Simulation summary

When a freestanding (011)-oriented nonpolar Pbcn HfO2 thin film with a thickness of 8 cation layers (indexed in a 4.9 × 5.7 × 5.2 Å basis, double-sided H2O adsorption, 2 per side per 38 Å² cell) is calculated with r2SCAN on r2SCAN+rVV10 geometries (remark: not checked against measurements), the energy relative to the bulk monoclinic (P21/c) phase and free H2O at 0 K is 205.6 meV per cation and the energy of the crystal that it was cut from relative to the bulk monoclinic (P21/c) phase is 92.7 meV per cation.
We ran one-shot HSE06 on r2SCAN+rVV10 orbitals and geometries on a free-standing (111) slab of polar orthorhombic (Pca21) Hf0.5Zr0.5O2 with 3 cation layers (polar c axis, layer-by-layer Hf/Zr ordering, coverage of 4 H2O on each face with 1 H⁺ relocated from the positive to the negative face, both per 45 Å²) (remark: not checked against measurements) and found that its energy relative to the bulk monoclinic (P21/c) phase and free H2O at 0 K is -28.1 meV per cation.